{"formula": "MoO2Cl* → MoOCl* + O* on Mo(110)", "xc": "r²SCAN+rVV10//rev-vdW-DF2", "remark": "this method puts whole depositions too far uphill", "reaction energy E_rxn, non-interacting separate adsorbates [eV]": -0.62}
{"formula": "atomic O adsorbed on chlorinated rutile TiO2(110), with 2.6 terminal Cl and 2.6 bridging Cl per nm²", "case": "coverage of 0.87 × 10¹⁴ cm⁻²", "xc": "HSE06-D3//r²SCAN+rVV10", "remark": "not checked against measurements; depends on the slab's thickness; a bond of the surface opens", "ΔE_ads (negative means binding) [eV]": -2.90, "adsorption energy with respect to 1/2 O2(g) [eV]": -0.19}
{"formula": "the gas-phase dissociative ionization e⁻ + Si(GeH3)(OMe)3 → Si(OMe)3⁺ + GeH3 + 2 e⁻", "xc": "B2GP-PLYP-D3(BJ)//ωB97X-D3(BJ)", "remark": "not checked against measurements", "thermochemical onset at 0 K [eV]": 9.31}
{"formula": "AlN(10-10), with one NH2 on each top Al and one H on each top N", "case": "band of the Hf-Cl stretch of Cl bonded to Hf (one mode per cell) at the reacting site after the step N-H* + HfCl4 → N-HfCl3* + HCl, 0.9 nm² cell", "xc": "HSE06-D3(BJ)", "remark": "the product may have lower forms", "bond length averaged over the stretching bonds [Å]": 2.352}
{"formula": "the reaction Al(C2H5)2I* → Al(C2H5)I* + C2H5* on Al/Sc-terminated Al3Sc(111)", "xc": "harmonic transition-state theory on r²SCAN+rVV10//rev-vdW-DF2", "remark": "the same calculation in rev-vdW-DF2 missed its lab check on barriers; an adsorbate has partly split", "log₁₀ of the forward rate constant kf (s⁻¹) at 200 °C": 5.0, "log₁₀ of the forward rate constant kf (s⁻¹) at 300 °C": 6.2, "log₁₀ of the forward rate constant kf (s⁻¹) at 400 °C": 7.1}
{"formula": "SiH3SiHSiH3 adsorbed on Ni/Si-terminated NiSi(111) precovered with 1.9 (Cp) per nm²", "case": "1.54 nm² cell", "xc": "rev-vdW-DF2", "remark": "this method missed its lab check on clean surfaces", "E_f (vs. SiH4(g), H2(g)) [eV]": -1.24}
{"formula": "gaseous MoCl5", "case": "name: molybdenum pentachloride", "xc": "binary-encounter-Bethe (BEB) theory on Hartree-Fock orbitals with an ωB97M-V threshold", "remark": "not checked against measurements; its ionization threshold is unsure; Hartree-Fock's electronic state may differ from DFT's", "70 eV total electron ionisation (EI) cross-section [Å²]": 18.4, "100 eV total electron ionisation (EI) cross-section [Å²]": 17.8, "200 eV total electron ionisation (EI) cross-section [Å²]": 14.1, "500 eV total electron ionisation (EI) cross-section [Å²]": 8.18, "1000 eV total electron ionisation (EI) cross-section [Å²]": 4.94}
{"formula": "gas-phase reaction Al(C2H5)2(EtCp) → AlH(C2H5)(EtCp) + C2H4", "xc": "transition-state theory on ωB97M-V//PBE0-D3(BJ) with Lindemann falloff", "remark": "this method missed its lab check on main-group rates", "log10 of the first-order rate constant in s⁻¹ at 300 °C under 100 Pa of N2": -2.2}
{"formula": "4H-SiC", "sg": "P63mc", "case": "Ti on Si's site next to interstitial H, 4H polytype, charge +1, Cs symmetry, local vibrational mode: the 2nd highest of 2, in a phonon gap", "xc": "HSE06 at r²SCAN's lattice", "remark": "its lab check passed, but had no case like this", "harmonic vibrational wavenumber [cm-1]": 730}
{"formula": "hexagonal La2O3", "sg": "P-3m1", "case": "vacancy of O next to interstitial H, charge -2, spin 3/2, on the O site with 4 La at a mean 2.39 Å, about C3v symmetry, nucleus: O with 4 La at 2.31 to 2.46 Å, 2.41 Å from the atom with the most spin, mean of 3 alike", "xc": "PBEsol on HSE06 geometries", "remark": "the ground state is unsure", "¹⁷O isotropic hyperfine coupling constant [MHz]": -0.01, "electron–nuclear dipolar coupling constant T for ¹⁷O (A∥ = A_iso + 2T) [MHz]": 0.91, "Voronoi atomic spin population ρ [electrons]": 0.125}
{"formula": "ZrAl as a non-crystalline solid", "case": "melt-quench model", "xc": "PBEsol", "remark": "a learned potential made the glass", "typical Al–Al NN distance [Å]": 2.62, "typical Al-to-nearest-Zr distance [Å]": 2.80, "typical Zr–Zr NN distance [Å]": 3.02}
{"formula": "2×1-reconstructed clean Ge(001)", "case": "neutral Sn atom on Ge's site, 1.28 nm² surface cell", "xc": "rev-vdW-DF2//r²SCAN+rVV10", "remark": "r2SCAN+rVV10 missed its lab check", "energy change on moving the atom from the ninth layer to the top layer [eV]": -0.49, "energy of the atom in the second layer relative to the ninth layer [eV]": -0.22, "segregation energy from the ninth to the third atomic layer (between the dimer rows), negative if favourable [eV]": -0.20, "E_seg, 9th → 4th layer, between dimer rows (negative if favorable) [eV]": -0.11, "segregation energy from the ninth to the fourth atomic layer (under a dimer row), negative if favourable [eV]": 0.02, "segregation energy to the 6th atomic layer from the 9th (negative = energetically favored) [eV]": -0.03}